Calculated properties

Crystal	Symmetry	measured	Method	Remark	Net moment [μB/atom]
CsWO2N	Pbcm, #57	-	DFT-r2SCAN	-	0.0
Ni5Ga2Te4	P-3m1, #164	-	r2SCAN+rVV10	-	0.0
LuMgRh4Sn2	R-3m, #166	-	DFT-r2SCAN	-	0.1
LuYF6	P-6	-	DFT-HSE06	-	0.0
Tl2AuAsSe4	I-42m, #121	-	r2SCAN+rVV10	-	0.0
FeTaO4	I41md	-	r2SCAN+U	-	0.0
FeNiSi2	Fm-3m	-	DFT-r2SCAN	-	0.5
Cr2GeAs	P21	-	DFT-PBE	-	0.7
K2Pb2S3	I213	-	DFT-r2SCAN	-	0.0
Li4Fe3VO8	R-3m, #166	-	r2SCAN+U	-	0.8
KFeO3	I4132	-	r2SCAN+U	-	0.0
NbXeBr5	P-1, #2	-	r2SCAN+rVV10	-	0.0
ZnMo2Re2S8	Imm2, #44	-	DFT-r2SCAN	-	0.0
Na3VO4	Pmn21	-	DFT-r2SCAN	-	0.0
CsFe4S4I	Cmmm, #65	-	DFT-r2SCAN	-	0.0
C15 ErPt2	-	saturation moment per atom 2.49 μB	DFT-PBE	4f moments left out	0.0